Computed values

Within DFT-r2SCAN, orthorhombic Ca2Mn2CuNiAs4 (space group I212121) is found to have a mean distance from Mn to its 4 nearest neighbours of 2.484 Å.
Within rev-vdW-DF2, MnSnS3 (space group P21/m) is found to have a mean distance from Mn to its 4 nearest neighbours of 2.392 Å.
orthorhombic Ca4Mn5CuNi2As8 (space group Fmm2) was studied in DFT-r2SCAN, where its mean distance from Mn to its 4 nearest neighbours equals 2.494 Å.
monoclinic Ca2MnRe3O16 (space group Cm) was studied in r2SCAN+D3(BJ), where its mean distance from Mn to its 4 nearest neighbours equals 1.594 Å and its mean distance from Re to its 4 nearest neighbours equals 1.725 Å.